crystal  space group  system  theory  remark  result
bare monoclinic ZrO2(-111)  -  C atom (bonded to 3 H and N; C-N 1.46 Å) of intact adsorbed Hf(NMe2)4, coverage 0.75 per nm²  PBEsol ΔSCF on r²SCAN+rVV10 geometries  its lab check passed, but had no case like this  carbon 1s ionisation energy referred to the adsorbate-free surface's vacuum level after calibration against a single measured line 290.60 eV
diamond cubic Si  Fd-3m  Ag on Si's site next to interstitial H, charge -1, Cs symmetry, local vibrational mode: the highest of 2, mainly a stretch of Si-H  DFT (r2SCAN)  rough, as the stretch pulls hard on its neighbours  deuterium isotopic shift Δν in the harmonic approximation (D substituted for the defect H) -498.6 cm⁻¹; ratio of harmonic wavenumbers before and after replacing the H atom in the defect with deuterium 1.394; isotopic shift Δν in the harmonic approximation (³⁰Si relative to ²⁸Si at a site 1.55 Å from the H of the defect) -1.6 cm⁻¹
substitutional Cl at the O site in an amorphous HfO2 stack between TiN(001) electrodes with 5.2 extra O/nm²  -  interface #1, 9.6 Å from the electrode's outermost atomic layer, in amorphous HfO2, CN = 4 (Hf), 8.6×10¹³/cm²  DFT (r2SCAN)  one site in one model; not checked against measurements  formation energy at the metal gate Fermi level, chemical potentials from Cl2 and O2 molecules 4.11 eV
the aqueous equilibrium [SnF(OH)3(H2O)2] ⇌ [SnF(OH)4(H2O)]⁻ + H⁺  -  -  ωB97M-V/SMD//B3LYP-D4 with 12 explicit outer waters plus a DLPNO-CCSD(T) correction found without them  the same calculation in ωB97M-V/SMD missed its lab check; the method's mean absolute error on like measurements is 1.9 log units  pK_a at 25 °C 2.3
CHCHCHCHCCHC(ads) → CCHCHCHCCHC(ads) + H(ads) on the Ru(10-11) surface  -  -  RPBE//rev-vdW-DF2  -  E_a from the adsorbed reactant 0.25 eV
epsilon-Ti2N  P42/mnm  r2SCAN structure  LAK  -  G/A (ballistic) across (001) 0.822 ×10¹⁵ S/m²; G/A (ballistic) across (100) 0.426 ×10¹⁵ S/m²; G/A (ballistic) across (110) 0.422 ×10¹⁵ S/m²; G/A (ballistic) across (101) 0.744 ×10¹⁵ S/m²; G/A (ballistic) across (111) 0.695 ×10¹⁵ S/m²
single Cr atom on freestanding 1H-phase TaS2 monolayer with two S vacancies on opposite faces at nearest sites  -  -  r²SCAN+rVV10 on rev-vdW-DF2 geometries  not checked against measurements; noisy, as this method makes the sheet falsely magnetic  permeation barrier across the sheet, referenced to the landing site 2.47 eV
formation of 2 N* from surface-bound N2 on the (111) facet of Ir with NH already adsorbed at an areal density of 3.9 nm⁻²  -  A = 1.03 nm²  harmonic transition-state theory on rev-vdW-DF2  this method missed its lab check on clean surfaces' barriers; the layer rearranges into a lower form than its reference; the barrier may be far too high, as the path may not begin at the reactant's lowest pose; counts from the reactant's rearranged layer; the top may be too high, as its layer is in a higher form than the reactant's; the search may have missed a lower arrangement of the layer  log₁₀ of the forward rate constant k_f (s⁻¹) at 200 °C -18.1; log₁₀ of the forward rate constant k_f (s⁻¹) at 300 °C -12.8; log₁₀ of the forward rate constant k_f (s⁻¹) at 400 °C -9.1; base-10 logarithm of the per-site reverse rate constant in s⁻¹ at 300 °C and unit coverages -8.2
gaseous SiH3(dmae)  -  name: (2-dimethylaminoethoxy)silane  B2GP-PLYP-D3(BJ)//ωB97X-D3(BJ)  not checked against measurements  ionisation energy (vertical) 8.75 eV; first adiabatic ionization energy (cation relaxes to a rearranged structure) 7.50 eV
4H-silicon carbide  -  Pd(Si), 4H polytype, hexagonal silicon site, q = -1, 3 unpaired spins, without phonon-carrier scattering, orientation-averaged  PBEsol (partly with r²SCAN force constants) + T-matrix and Boltzmann transport  the same calculation in r2SCAN missed its lab check on dopants that give free carriers; the defect's scattering is probably a little low; leaves out scattering by the defect's spin or reorientation; from a small supercell, whose images affect the defect strongly  defect density required to reduce the lattice thermal conductivity by 10% at 300 K 1.1e+18 per cm³; defect density required to reduce the lattice thermal conductivity by 50% at 300 K 4e+19 per cm³
H3O⁺-mediated Ga–As bond hydrolysis in Ga(OH)2(H2O)–AsH2 (GaAs cluster model) in aqueous solution  -  with 2 extra water molecules treated explicitly, 1 mol L⁻¹ etchant, via hydrolysis  ωB97M-V/SMD//B3LYP-D4  this method missed its lab check; in ωB97M-V/SMD it lies below a neighboring minimum, so is no barrier from that side; includes the metal's uptake of water; the metal may hold too few waters  free energy of the second transition state (Ga–As bond breaking) relative to the isolated reactants at 25 °C -0.3 kJ mol⁻¹
glassy Ga2O3  -  O atom (bonded to 3 Ga at 1.83 to 1.93 Å) (the higher in coupling of 2 such), melt-quench model no. 2, without defects  DFT (r2SCAN)  such values missed their lab check; a learned potential made the glass  C_Q (e²qQ/h) of ¹⁷O 6.47 MHz; asymmetry parameter η of the electric field gradient tensor 0.35
W in place of one N atom 4.8 Å below the N-terminated ε-TaN(10-11) surface  -  W moves off-site on relaxation  rev-vdW-DF2  this method missed its lab check on pure metals; metastable, as a structure with a displaced host atom lies over 1 eV lower  substitution energy (W taken from solid W, N returned to gaseous NH3 minus 3/2 H2) 9.87 eV
aqueous-phase [WO2(C3H3O4)2(H2O)]  -  octahedral, singlet, ligand bound by 3 carboxyl O, protonated at carboxyl O ×2; ligand, in any protonation state: malonate  B3LYP-D4/C-PCM with 12 explicit outer waters  a species often fell apart among outer waters  average W–O(carboxyl) bond length 2.050 Å; average W=O bond length 1.736 Å; average W–OH₂ bond length 2.247 Å; total number of HBs donated to the outer solvating waters 3; number of H-bonds accepted by the solute from the outer waters 6
an isolated pair of neutral Li and Be atoms  -  lowest electronic state found, relative to the separate atoms  scalar-relativistic r²SCAN  not checked against measurements  interatomic potential at 0.05 Å 2667.1 eV; interatomic potential at 0.07 Å 1733.7 eV; interatomic potential at 0.1 Å 1069.5 eV; interatomic potential at 0.125 Å 778.5 eV; interatomic potential at 0.15 Å 595.2 eV; interatomic potential at 0.2 Å 381.0 eV
AlN (aluminum nitride)  #186  N PKA, B4 (wurtzite) structure, knock-on atom with 4 bonds to Al, 192-atom box at 0 K, knock-on direction [0.45 -1 0.55 0.56], 32° from aiming at a first neighbour, Al atom at forward distance 1.6 Å and lateral offset 1.0 Å, one simulation with 22.6 eV initial kinetic energy  r²SCAN molecular dynamics  -  recoil atom displacement after 26.71 fs 2.47 Å; recoil atom displacement after 38.42 fs 3.05 Å; recoil atom displacement after 58.34 fs 3.62 Å; recoil atom displacement after 87.94 fs 3.42 Å; recoil atom displacement after 132.23 fs 3.89 Å; recoil atom displacement after 195.26 fs 3.61 Å